DFT results

crystal; space group; theory; shear modulus μ [GPa]; Young's modulus (Y) [GPa]
Fe5AlSi4; R-3m; r²SCAN; 164; 408